DFT results

## the second transition state in the aqueous cleavage of the Si-Ge bond of SiF3-Ge(SiH3)3 (a cluster model of SiGe) by HF2⁻, 3 further explicit waters, etchant at 1 mol/L, associative path; at this point: Si-F forms and H transfer
ωB97M-V/SMD//B3LYP-D4 results
Wiberg bond order between the central Si and the leaving Ge: 0.80
partial charge on the central Si from IAO population analysis: 1.75 e
leaving Ge atom charge (IAO): -0.36 e
Wiberg bond index of the forming Si–F bond: 0.13

## pristine Co(0001) slab, band of the C-C stretch of CH bonded to two C (mixed with the bend of CH bonded to two C; bend of CH bonded to two C and two Co; the 3rd highest in wavenumber of 4 such; one mode per cell) at the reacting site after the step aniline → NHPh* + H* (aniline dissociates at a bond to H), slab model with a cell area of 0.8 nm²
DFT-PBEsol results
remark: such values missed their lab check in r2SCAN+rVV10; the product may have lower forms
harmonic frequency: 963 1/cm

## InAlP$_{2}$:Sn (P-4m2, 12.5% of In sites, [Sn] = 1.4×10²¹ cm⁻³), non-SOC calculation, ordered alloy host at its undoped r2SCAN lattice constants, periodic neutral impurity array
LAK on r2SCAN geometries results
remark: not checked against measurements; its carriers are neither clearly free nor bound
calculated mean energy of the majority-spin Sn s level in the gap relative to the VBM: 2.24 eV
calculated bottom of the majority-spin Sn s level in the gap above the valence band edge: 1.96 eV
calculated majority-spin Sn s gap-level top, E − E$_{VBM}$: 2.41 eV
occupancy of the majority-spin Sn s-like gap state: 86 %
percentage of the majority-spin Sn s in-gap level residing on the Sn atom: 29 %

## tetragonal (P42/nmc) Hf0.5Zr0.5O2 with N on 3.12% of the anion sites and compensating vacancies on 1.56% of the O sites, clamped to the polar phase's (001) plane at 0% biaxial strain, in its own lowest orientation, one quasi-random Hf16Zr16O61N2 cell
r2SCAN+rVV10 results
mean bond length around O: 2.138 Å

## additional He atom in a-WN, in one cell, at the highest saddle of the easiest endless path, with nearby atoms W 1.76, N 1.79, N 2.05 Å away
DFT-r2SCAN results
remark: a learned potential made the glass
partial charge on helium from Bader analysis: -0.08 e
approximate partial molar volume of helium (per atom): 4.1 Å^3
largest displacement of any host atom (here N): 0.25 Å

## a-In-Ga-O (cation ratio In:Ga = 1:1), O atom (bonded to 1 In and 2 Ga; 3.25 Å from the defect) at an O vacancy holding one H (charge +1; as H on metal; the missing O was bonded to 2 In and 1 Ga; nearest metals Ga at 1.7 Å, In at 2.2 Å, In at 2.3 Å, In at 3.6 Å and In at 3.7 Å)
LAK on r2SCAN geometries results
remark: such values missed their lab check; a learned potential made the glass
oxygen-17 quadrupolar coupling C_Q: 4.75 MHz

## wurtzite ZnO (space group P63mc), Ag on Zn's site, charge -1, no free-carrier scattering, 1e20 defects/cm³
HSE06 (partly with r2SCAN force constants) + T-matrix and Boltzmann transport results
remark: the same calculation in r2SCAN missed its lab check on dopants that give free carriers; the defect's scattering is probably a little low; the longest shear waves are probably too slow
average phonon-defect scattering rate at 0.5 THz due to force-constant changes only: 0.097 ns⁻¹
average phonon-defect scattering rate at 1 THz due to force-constant changes only: 1.4 ns⁻¹

## a-InGaZnO (In:Ga:Zn = 1:2:1), O atom (bonded to 1 In and 2 Ga at 1.82 to 2.14 Å), quenched, defect-free, sample ID 8
DFT-r2SCAN results
remark: such values missed their lab check; a learned potential made the glass
oxygen-17 quadrupolar coupling C_Q: 4.53 MHz
quadrupolar asymmetry parameter η$_{Q}$: 0.52

## CaF2 (space group Fm-3m), O on F's site next to interstitial F, charge 0, C3v symmetry, atom: the defect's O, with 1 F and 4 Ca as neighbours
DFT-r2SCAN results
remark: the ground state's spin is unsure; the defect has a further local mode, which wasn't calculated
highest single-atom vibrational wavenumber with all other atoms frozen: 672 1/cm
middle principal Einstein frequency of the atom with the rest of the lattice held fixed: 292 1/cm
lowest principal Einstein frequency of the atom with the rest of the lattice held fixed: 291 1/cm

## pristine (010) facet of β-phase Ga$_{2}$O$_{3}$, surface Ga atom (bonded to 3 O, and to N of the adsorbate; 0.2 Å below the adsorbate-free surface's top heavy atom; one of 3 alike) beside intact adsorbed HfCp(NMe2)3, at a coverage of 0.73/nm²
HSE06 ΔSCF on r2SCAN+rVV10 geometries results
remark: its lab check passed, but had no case like this; the surface is metastable, as it has a lower form; partly dissociated, with a bond stretched by over 18%; a bond of the surface opens
Ga 2p3/2 core-level shift with respect to the substrate line: -0.14 eV

## a-Ga-Zn-O (cation ratio Ga:Zn = 1:2), Zn atom (bonded to 5 O; 2.77 Å from the defect) at interstitial H (charge +1; as a hydroxyl; nearest metals Zn at 2.3 Å, Zn at 2.5 Å, Ga at 2.6 Å, Zn at 2.8 Å and Zn at 2.9 Å)
LAK on r2SCAN geometries results
remark: such values missed their lab check; a learned potential made the glass
nuclear quadrupole coupling constant C_Q of ⁶⁷Zn: -24.9 MHz

## bilayer of α-In2Se3-type Al2Te3 (fourfold side down) midway between AbBcA BaAcB and AbBcA CbBaC stacking, stacking listed bottom to top, anions in uppercase
HSE06-D3(BJ) on r2SCAN+rVV10 geometries results
remark: not checked against measurements; rough, as the gap is nearly or fully closed; sensitive to the layer spacing, which this method didn't relax
stacking energy relative to AbBcA BaAcB: 32.25 meV per unit cell